crystal	symmetry	functional	volume [Å³/atom]
Ag2TaNbO6	C2	SevenNet-0 (machine-learned potential)	16.8
Zn8Se2Te3S3	Pm	Stillinger-Weber (force field)	23.9